DFT results

r2SCAN+SOC gives BaV2O2F8 (P-1) a valence spin splitting of 0.00 meV, a valence spin splitting coefficient α of 0.00 eV Å, a conduction spin splitting of 0.00 meV and a conduction spin splitting coefficient α of 0.00 eV Å.